## C vacancy (V_C) near the interface of SiO2 with the polar basal faces of 4H-SiC, in 4H-SiC, 1.3 Å from Si-face SiO2/4H-SiC(0001) interface 1, site coordinated by 4 Si
r²SCAN results
remark: one site in one model; shallow levels aren't counted; the defect moves or rebonds away from this site; includes a wider rearrangement of the stack
stable charge state q at EF = EV (4H-SiC): 2 e
lowest-formation-energy charge state at the 4H-SiC conduction band minimum: -2 e